First-principles data

The point defect Mn_Ni in Fe₂NiZnN [P4/mmm] (Mn doping level: 25%) was studied in v2-sregTM, where its density of states within about 0.4 eV of the Fermi level equals 0.665 states/eV per atom, its spin polarisation near the Fermi level equals -46.09 %, its net spin moment of the cell equals 21.72 μB and its largest spin moment on one atom equals 3.114 μB. Within r²SCAN+SOC, PtAlO₄ [Pmmm] is found to have a density of states within about 0.4 eV of the Fermi level of 0.480 states/eV per atom. The point defect Zn_Al in A15 Mo₃Al (substituted fraction x = 1/8) was studied in r²SCAN+D3(BJ), where its density of states within about 0.4 eV of the Fermi level equals 0.401 states/eV per atom. CrNi₆Sn [P4/mmm] was studied in r2SCAN meta-GGA, where its density of states within about 0.4 eV of the Fermi level equals 1.031 states/eV per atom, its spin polarisation near the Fermi level equals 38.92 % and its largest spin moment on one atom equals 2.469 μB. Within DFT (PBEsol), Co2AuSn [Pmmm] (under +1% of biaxial strain in the (100) plane ({110} on the underlying tetragonal axes)) is found to have a density of states within about 0.4 eV of the Fermi level of 1.059 states/eV per atom, a spin polarisation near the Fermi level of -46.30 % and a largest spin moment on one atom of 0.671 μB. Pb substituting for As (site 4 of 4) in Hf2Zr2Ni3As8 [P-4m2] (12.5% Pb) was studied in DFT (PBEsol), where its density of states within about 0.4 eV of the Fermi level equals 0.498 states/eV per atom. A neutral H interstitial in Ba2WInO6 [Fm-3m] (30-atom cell) was studied in HSE06 hybrid DFT, where its density of states within about 0.4 eV of the Fermi level equals 0.338 states/eV per atom. The point defect V_Ti⁰ (site 1 of 5) in Ti₅CrC₂N₄ [P1] (24-atom host supercell) was studied in DFT (PBEsol), where its density of states within about 0.4 eV of the Fermi level equals 0.344 states/eV per atom, its spin polarisation near the Fermi level equals 16.60 %, its net spin moment of the cell equals 3.672 μB and its largest spin moment on one atom equals 1.691 μB. Within optB86b-vdW, the point defect I_Te (site 3 of 6) in WMoSTe₃ [Pm] (substituted fraction x = 1/12) is found to have a density of states within about 0.4 eV of the Fermi level of 0.352 states/eV per atom. A neutral Ta vacancy in TaW2Mo [Imm2] (36-atom cell) was studied in DFT (PBEsol), where its density of states within about 0.4 eV of the Fermi level equals 0.547 states/eV per atom. Ta substituting for Nb in HfNbCS [P-6m2] (1 in 8) was studied in r2SCAN meta-GGA, where its density of states within about 0.4 eV of the Fermi level equals 0.329 states/eV per atom. The point defect Al_Ga⁰ (site 1 of 3) in Y₂Pd₃Ga₄Al [P4̄m2] (30-atom host supercell) was studied in MS-B86bl, where its density of states within about 0.4 eV of the Fermi level equals 0.484 states/eV per atom. Within DFT (PBEsol), the point defect Zr_Ta in Ti₇TaC₄ [R3m] (substituted fraction x = 1/4) is found to have a density of states within about 0.4 eV of the Fermi level of 0.548 states/eV per atom. Within r²SCAN+SOC, the point defect Li_Ag in Mg₂Au₂Ag [P4/mbm] (substituted fraction x = 1/8) is found to have a density of states within about 0.4 eV of the Fermi level of 0.289 states/eV per atom. The point defect Ta_Al⁰ (12-fold site) in TaCoAl₅ [P4/mmm] (28-atom host supercell) was studied in r²SCAN+rVV10, where its density of states within about 0.4 eV of the Fermi level equals 0.430 states/eV per atom. Within AM05, the point defect Ni_Hf (4-fold site) in Hf₃Ge₂ [P4/mbm] (substituted fraction x = 1/18) is found to have a density of states within about 0.4 eV of the Fermi level of 0.661 states/eV per atom.